Relaxed structures from a DFT study of these cases:
- Zn on Ga's site with added H near the interface of Al2O3 on GaN(0001)
- Zn on Ga's site near the interface of Al2O3 on GaN(0001)

They can include metastable forms and reference structures, such as a clean host or a free molecule. Learned potentials proposed many of the starting structures, and made any amorphous part.

A periodic cell (Al52Ga74H5N75O79Zn), relaxed in HSE06:
286
Lattice="11.4785 0 0 -0.4415 11.47 0 -0.3313 -0.3754 23.6772" pbc="T T T"
N 7.865 5.501 0.039
N 0.796 10.09 0.036
N 8.745 2.46 0.112
N 2.528 4.01 0.069
N 10.957 4.787 0.122
N 6.968 8.556 0.146
N 6.547 0.176 0.223
N 0.338 1.69 0.189
N 4.752 6.268 0.164
N 1.685 7.065 0.249
N 3.909 9.367 0.183
N 10.049 7.835 0.289
N 9.16 10.891 0.279
Ga 5.168 1.488 0.659
Ga 2.159 2.201 0.69
Ga 7.359 3.742 0.669
Ga 4.313 4.472 0.743
Ga 2.549 10.63 0.736
Ga 8.306 0.734 0.848
Ga 10.479 3.012 0.769
Ga 1.227 5.246 0.796
Ga 9.581 6.006 0.799
Ga 6.559 6.753 0.767
Ga 3.483 7.573 0.808
Ga 0.345 8.36 0.832
Ga 5.677 9.832 0.813
Ga 10.97 11.34 0.796
Ga 8.69 9.086 0.88
N 5.201 1.451 2.646
N 2.114 2.213 2.658
N 10.509 2.977 2.719
N 7.404 3.735 2.669
N 4.311 4.494 2.706
N 1.232 5.269 2.738
N 9.619 6.019 2.749
N 6.535 6.791 2.726
N 3.441 7.561 2.742
N 5.664 9.86 2.747
N 2.55 10.628 2.703
N 10.961 11.377 2.738
N 8.297 0.697 2.774
N 0.36 8.336 2.766
N 8.731 9.094 2.801
Ga 3.444 0.957 3.306
Ga 5.648 3.224 3.322
Ga 3.888 9.352 3.337
Ga 6.516 0.19 3.356
Ga 0.36 1.701 3.356
Ga 8.734 2.49 3.366
Ga 2.552 3.983 3.355
Ga 10.948 4.753 3.385
Ga 7.846 5.504 3.354
Ga 4.768 6.276 3.351
Ga 1.677 7.048 3.39
Ga 10.065 7.807 3.388
Ga 6.966 8.571 3.398
Ga 0.801 10.116 3.399
Ga 9.187 10.886 3.396
N 6.524 0.185 5.307
N 3.446 0.972 5.258
N 0.356 1.693 5.312
N 8.748 2.474 5.323
N 5.653 3.237 5.283
N 2.544 3.989 5.315
N 10.949 4.75 5.338
N 7.854 5.521 5.305
N 4.764 6.292 5.306
N 1.67 7.045 5.335
N 10.07 7.81 5.334
N 6.979 8.586 5.34
N 3.9 9.342 5.283
N 9.193 10.88 5.341
N 0.813 10.113 5.352
Ga 2.608 10.65 5.845
Ga 5.202 1.463 5.933
Ga 7.415 3.743 5.944
Ga 4.318 4.503 5.92
Ga 6.535 6.796 5.945
Ga 3.435 7.568 5.941
Ga 5.653 9.869 5.946
Ga -0.078 -0.085 6.003
Ga 8.297 0.684 5.951
Ga 2.109 2.205 5.963
Ga 10.518 2.962 5.98
Ga 1.229 5.265 5.989
Ga 9.616 6.024 5.959
Ga 0.352 8.324 6
Ga 8.756 9.091 5.972
N 2.756 10.717 7.791
N 11.352 -0.06 7.935
N 8.271 0.683 7.904
N 5.195 1.478 7.881
N 2.094 2.197 7.93
N 10.521 2.952 7.941
N 7.414 3.742 7.894
N 4.309 4.514 7.867
N 9.585 5.989 7.909
N 6.534 6.813 7.892
N 3.416 7.576 7.895
N 0.308 8.226 7.924
N 8.765 9.088 7.927
N 5.645 9.88 7.896
N 1.218 5.25 7.96
H 1.78 10.522 7.956
Ga 6.504 0.208 8.545
Ga 8.738 2.459 8.533
Ga 5.643 3.251 8.499
Ga 2.565 3.979 8.541
Ga 4.761 6.3 8.485
Ga 6.982 8.613 8.512
Ga 3.897 9.339 8.537
Ga 3.461 1 8.586
Ga 0.343 1.656 8.637
Ga 10.904 4.742 8.577
Ga 7.829 5.521 8.556
Ga 1.661 7.055 8.583
Ga 10.035 7.735 8.579
Ga 9.153 10.902 8.569
Zn 0.292 9.92 8.875
N 5.624 3.256 10.426
N 4.774 6.321 10.41
N 6.982 8.668 10.445
N 6.478 0.248 10.492
N 3.391 0.922 10.531
N 8.734 2.456 10.471
N 2.595 3.971 10.506
N 7.803 5.531 10.52
N 10.061 7.743 10.544
N 3.838 9.379 10.469
N 9.212 10.887 10.53
N 0.338 1.632 10.641
N 10.868 4.742 10.555
N 1.688 7.023 10.572
N 0.769 9.997 10.74
Ga 1.217 5.21 11.01
Ga 10.467 2.929 11.143
Ga 7.384 3.717 11.051
Ga 4.371 4.557 11.07
Ga 6.505 6.873 11.069
Ga 3.48 7.587 11.082
Ga 8.77 9.108 11.093
Ga 5.622 9.924 11.055
Ga 8.27 0.675 11.164
Ga 5.144 1.521 11.162
Ga 2.115 2.211 11.21
Ga 2.517 10.609 11.215
Ga 9.523 6.014 11.275
Ga 0.329 8.209 11.313
Ga -0.531 11.284 11.368
H 8.3 0.639 12.705
O 1.084 5.029 12.843
O 6.589 7.397 12.832
O 4.804 1.929 12.933
O 7.31 3.371 12.873
O 4.756 4.771 12.92
O 3.888 7.511 12.881
O 9.082 8.969 12.927
O 5.324 9.997 12.87
O 1.833 2.458 13.052
O 10.385 3.002 13.083
O 9.029 6.138 13.139
O 2.552 10.85 13.108
O 0.215 7.844 13.207
O -0.291 10.753 13.171
Al 5.595 3.299 13.743
Al 8.146 7.681 13.665
Al 0.498 3.588 13.792
Al 5.298 8.387 13.803
Al 8.713 2.901 13.89
Al 4.033 6.076 13.91
Al 4.165 10.894 13.937
Al 0.833 6.367 13.961
Al 10.564 9.213 14.098
Al 1.129 11.145 14.339
Al 2.822 2.404 14.545
O 8.652 1.327 14.753
O -0.3 5.229 14.835
O 2.436 6.193 14.757
Al 9.329 5.74 14.918
O 6.968 8.624 14.854
O 5.524 0.472 15.012
O 4.117 3.576 15.006
O 4.256 9.423 14.973
O 5.085 6.866 15.054
O 9.629 7.627 15.113
O 0.425 0.786 15.224
O 3.035 0.755 15.238
O 6.653 2.975 15.221
O 8.962 4.023 15.182
O 9.44 10.248 15.246
O 0.71 9.625 15.252
Al 10.148 0.506 15.378
O 1.342 3.151 15.363
Al 7.017 1.17 15.587
O 7.522 5.944 15.67
Al 7.956 9.639 15.948
Al 6.498 7.325 16.122
Al 7.455 4.222 16.29
Al 4.493 0.844 16.501
Al 2.428 6.492 16.504
Al -0.16 5.074 16.636
O 7.241 11.092 16.555
Al 0.617 1.986 16.655
Al 4.339 3.953 16.734
Al 4.07 9.161 16.661
O 10.314 1.466 16.842
O 2.591 8.216 16.848
O 0.748 6.513 16.872
Al 0.972 9.078 16.898
O 9.73 5.828 16.968
Al 9.606 7.61 17.029
O 7.959 8.277 17.089
O 6.143 1.439 17.201
O 3.808 2.364 17.3
O 5.323 8.055 17.35
O 5.915 4.514 17.373
O 3.226 5.213 17.415
O 10.762 8.892 17.447
O 0.004 3.572 17.518
O 3.975 10.754 17.462
O 8.499 3.825 17.776
Al 9.538 2.458 18.036
Al 7.135 0.363 18.073
O 1.492 1.41 18.148
O 1.546 9.851 18.478
Al 9.059 5.36 18.703
O 8.483 1.179 18.758
Al 3.296 2.325 18.989
O 9.69 7.216 19.009
Al 5.066 7.683 19.065
Al 10.27 9.309 19.124
Al 1.527 -0.022 19.213
Al 5.888 4.641 19.201
O 5.901 10.794 19.251
O -0.637 11.025 19.316
Al 0.306 3.467 19.386
O 2.133 3.684 19.366
Al 2.925 5.326 19.375
O 4.645 6.016 19.418
O 3.739 8.814 19.427
O 8.68 10.122 19.366
Al 4.084 10.652 19.358
O 10.545 2.204 19.504
O 10.702 4.96 19.457
O 1.665 6.646 19.454
O 3.388 0.601 19.601
Al 9.853 0.503 19.682
O 4.806 3.278 19.679
O 7.532 5.205 19.708
Al 1.935 8.448 19.654
Al -0.204 6.666 19.82
O 6.49 8.103 19.941
Al 7.109 9.692 19.87
O 0.108 8.501 20.085
O 1.578 -0.283 21.139
O 6.733 2.102 21.349
O 0.532 3.623 21.311
O 3.045 5.143 21.301
O 3.972 10.623 21.322
O 9.314 0.632 21.413
O 3.401 2.286 21.544
O 5.805 4.779 21.532
O 2.035 8.651 21.471
Al 5.24 2.95 21.559
O 8.961 3.861 21.587
O 10.78 6.319 21.56
O 7.241 9.758 21.637
Al 3.162 0.456 21.674
Al 7.602 5.132 21.653
O 8.02 6.922 21.725
O 4.828 7.645 21.744
O 10.027 9.263 21.743
Al 0.475 9.593 21.768
Al 8.345 2.139 21.904
Al 2.235 3.648 21.855
Al 10.606 4.521 21.915
Al 6.631 8.069 21.888
Al 4.479 5.899 21.981
Al 3.661 9.005 22.005
Al 9.627 7.527 22.142
Al 8.764 10.478 22.139
H -0.021 1.293 22.848
H 6.257 -0.229 22.882
H 1.345 6.717 22.909
N 3.096 0.516 23.648
N 5.262 2.872 23.646

A periodic cell (Al52Ga74H5N75O79Zn), relaxed in HSE06:
286
Lattice="11.4785 0 0 -0.4415 11.47 0 -0.3313 -0.3754 23.6772" pbc="T T T"
N 7.86 5.501 0.039
N 0.792 10.09 0.036
N 8.74 2.46 0.112
N 2.525 4.008 0.069
N 10.954 4.787 0.12
N 6.961 8.557 0.149
N 6.539 0.175 0.23
N 0.335 1.689 0.192
N 4.747 6.269 0.168
N 3.903 9.367 0.185
N 1.682 7.065 0.253
N 10.045 7.835 0.29
N 9.155 10.892 0.281
Ga 5.159 1.486 0.669
Ga 2.157 2.198 0.696
Ga 7.354 3.741 0.671
Ga 4.309 4.472 0.746
Ga 2.543 10.63 0.742
Ga 8.299 0.734 0.849
Ga 10.475 3.012 0.768
Ga 1.224 5.245 0.796
Ga 9.577 6.006 0.799
Ga 6.555 6.753 0.769
Ga 3.479 7.576 0.818
Ga 0.342 8.36 0.835
Ga 5.667 9.831 0.823
Ga 10.966 11.339 0.799
Ga 8.683 9.086 0.881
N 5.186 1.445 2.656
N 2.114 2.206 2.664
N 10.502 2.976 2.717
N 7.396 3.732 2.669
N 4.307 4.492 2.707
N 1.229 5.264 2.737
N 9.613 6.017 2.747
N 6.531 6.789 2.727
N 2.54 10.624 2.705
N 10.956 11.376 2.739
N 8.288 0.695 2.773
N 3.438 7.564 2.751
N 0.355 8.334 2.768
N 8.723 9.093 2.801
N 5.65 9.857 2.757
Ga 3.433 0.94 3.335
Ga 5.64 3.218 3.326
Ga 6.508 0.188 3.362
Ga 0.355 1.702 3.352
Ga 8.728 2.487 3.366
Ga 2.55 3.978 3.355
Ga 10.943 4.753 3.382
Ga 7.841 5.501 3.355
Ga 4.764 6.274 3.353
Ga 1.674 7.044 3.39
Ga 10.059 7.805 3.385
Ga 6.958 8.57 3.4
Ga 3.871 9.358 3.366
Ga 0.797 10.114 3.41
Ga 9.179 10.886 3.392
N 6.517 0.181 5.31
N 3.428 0.941 5.289
N 0.35 1.701 5.305
N 8.742 2.47 5.321
N 5.646 3.225 5.286
N 2.544 3.982 5.313
N 10.945 4.751 5.335
N 7.85 5.515 5.305
N 4.763 6.288 5.306
N 1.67 7.036 5.334
N 10.062 7.805 5.331
N 6.971 8.585 5.341
N 3.874 9.351 5.312
N 9.18 10.88 5.334
N 0.787 10.106 5.356
Ga 5.188 1.449 5.941
Ga 7.408 3.737 5.943
Ga 4.317 4.498 5.92
Ga 6.533 6.793 5.944
Ga 3.436 7.565 5.945
Ga 11.381 -0.071 5.986
Ga 8.288 0.681 5.955
Ga 2.106 2.199 5.965
Ga 10.511 2.966 5.973
Ga 1.229 5.256 5.983
Ga 9.611 6.022 5.96
Ga 0.345 8.306 5.99
Ga 8.75 9.091 5.966
Ga 5.64 9.867 5.952
Ga 2.563 10.633 5.97
N 11.351 -0.039 7.926
N 8.283 0.673 7.907
N 5.185 1.461 7.887
N 2.1 2.195 7.929
N 10.517 2.966 7.934
N 7.416 3.739 7.892
N 4.316 4.509 7.866
N 9.599 6.011 7.909
N 6.545 6.809 7.89
N 3.434 7.568 7.896
N 0.336 8.24 7.934
N 8.772 9.089 7.917
N 5.653 9.873 7.899
N 2.613 10.648 7.904
N 1.226 5.24 7.955
Zn 0.792 10.092 8.392
Ga 6.509 0.201 8.537
Ga 8.739 2.453 8.523
Ga 5.641 3.236 8.492
Ga 2.577 3.966 8.534
Ga 7.843 5.522 8.547
Ga 4.773 6.296 8.48
Ga 6.991 8.611 8.503
Ga 3.876 9.362 8.519
Ga 3.432 0.929 8.564
Ga 0.346 1.674 8.608
Ga 10.907 4.753 8.566
Ga 1.682 7.043 8.556
Ga 10.069 7.779 8.564
Ga 9.194 10.884 8.555
N 5.637 3.256 10.419
N 4.789 6.314 10.408
N 7.008 8.658 10.439
N 6.489 0.244 10.491
N 3.41 0.932 10.53
N 8.742 2.455 10.465
N 2.61 3.957 10.503
N 10.878 4.745 10.549
N 7.811 5.524 10.514
N 1.716 6.992 10.549
N 10.056 7.73 10.528
N 3.883 9.361 10.468
N 9.21 10.882 10.516
N 0.346 1.646 10.625
Ga 7.392 3.714 11.043
Ga 1.234 5.185 11
Ga 5.661 9.913 11.047
N 0.833 9.969 10.988
Ga 10.468 2.94 11.134
Ga 4.383 4.552 11.064
Ga 6.518 6.867 11.062
Ga 3.499 7.579 11.076
Ga 8.786 9.102 11.086
Ga 8.272 0.678 11.155
Ga 5.163 1.529 11.153
Ga 2.131 2.205 11.211
Ga 0.317 8.099 11.245
Ga 2.653 10.634 11.208
Ga -0.14 -0.126 11.306
Ga 9.521 6.002 11.268
H 0.789 10.017 12.03
H 8.336 0.64 12.695
O 1.089 5.026 12.836
O 6.602 7.394 12.826
O 4.82 1.928 12.926
O 7.316 3.372 12.868
O 4.761 4.769 12.918
O 3.897 7.509 12.878
O 9.096 8.973 12.921
O 5.349 9.992 12.866
O 1.834 2.453 13.053
O 10.387 3.002 13.077
O 9.04 6.142 13.135
O 2.584 10.861 13.119
O 0.224 7.84 13.177
O -0.274 10.777 13.158
Al 5.599 3.3 13.739
Al 8.158 7.683 13.659
Al 0.496 3.591 13.789
Al 5.313 8.378 13.798
Al 8.716 2.904 13.886
Al 4.039 6.074 13.907
Al 0.838 6.368 13.95
Al 4.197 10.884 13.935
Al 10.566 9.216 14.101
Al 1.144 11.177 14.369
Al 2.817 2.417 14.551
O 2.44 6.195 14.749
O 8.646 1.332 14.754
O -0.295 5.233 14.83
O 6.977 8.624 14.847
Al 9.336 5.741 14.917
O 5.513 0.482 15.017
O 4.117 3.581 15.006
O 5.094 6.863 15.05
O 4.28 9.42 14.972
O 9.64 7.636 15.106
O 0.413 0.796 15.23
O 6.65 2.981 15.221
O 8.963 4.026 15.177
O 0.709 9.633 15.242
O 9.44 10.259 15.237
O 3.012 0.772 15.257
Al 10.138 0.518 15.388
O 1.337 3.16 15.358
Al 7.011 1.179 15.589
O 7.53 5.95 15.667
Al 7.958 9.644 15.943
Al 6.504 7.328 16.121
Al 7.455 4.229 16.286
Al 4.486 0.852 16.508
Al 2.433 6.502 16.495
Al -0.149 5.09 16.633
O 7.24 11.095 16.55
Al 0.613 2.001 16.661
Al 4.337 3.96 16.734
Al 4.079 9.166 16.66
O 10.305 1.489 16.843
O 2.599 8.225 16.833
O 0.748 6.543 16.852
Al 0.971 9.069 16.891
O 9.736 5.832 16.961
Al 9.609 7.614 17.027
O 7.963 8.281 17.083
O 6.141 1.442 17.203
O 3.807 2.373 17.306
O 5.328 8.055 17.348
O 5.914 4.521 17.371
O 3.219 5.219 17.409
O 10.758 8.902 17.44
O 0.026 3.591 17.517
O 3.975 10.758 17.459
O 8.495 3.834 17.773
Al 9.519 2.461 18.044
Al 7.13 0.36 18.072
O 1.484 1.414 18.148
O 1.542 9.85 18.47
Al 9.058 5.366 18.701
O 8.476 1.178 18.761
Al 3.303 2.331 19
O 9.689 7.22 19
Al 5.065 7.684 19.065
Al 10.27 9.316 19.12
Al 1.525 -0.02 19.207
Al 5.888 4.646 19.201
O 5.898 10.792 19.249
O -0.639 11.03 19.313
Al 0.306 3.472 19.382
O 2.136 3.688 19.369
Al 2.921 5.331 19.376
O 4.641 6.017 19.413
O 1.659 6.649 19.447
O 3.735 8.815 19.42
O 8.678 10.124 19.364
Al 4.081 10.652 19.36
O 10.538 2.213 19.5
O 10.699 4.965 19.455
O 3.386 0.601 19.596
Al 9.851 0.507 19.684
O 4.811 3.28 19.681
O 7.531 5.209 19.708
Al 1.931 8.451 19.652
Al -0.209 6.671 19.821
O 6.487 8.104 19.942
Al 7.107 9.692 19.872
O 0.103 8.505 20.082
O 1.576 -0.283 21.135
O 6.731 2.103 21.349
O 0.529 3.627 21.307
O 3.042 5.147 21.302
O 3.967 10.621 21.32
O 9.313 0.634 21.414
O 3.398 2.286 21.537
O 5.801 4.783 21.533
O 2.031 8.651 21.468
Al 5.239 2.951 21.563
O 8.958 3.862 21.586
O 10.774 6.322 21.558
O 7.238 9.76 21.638
Al 3.157 0.456 21.676
Al 7.598 5.135 21.656
O 8.016 6.925 21.726
O 4.823 7.647 21.743
O 10.023 9.265 21.743
Al 0.471 9.595 21.769
Al 8.342 2.141 21.906
Al 2.231 3.649 21.854
Al 10.603 4.522 21.915
Al 6.626 8.072 21.892
Al 4.474 5.901 21.987
Al 3.656 9.006 22.009
Al 9.623 7.529 22.145
Al 8.761 10.48 22.141
H 6.245 -0.232 22.888
H -0.02 1.292 22.85
H 1.347 6.719 22.913
N 3.091 0.514 23.648
N 5.257 2.869 23.648
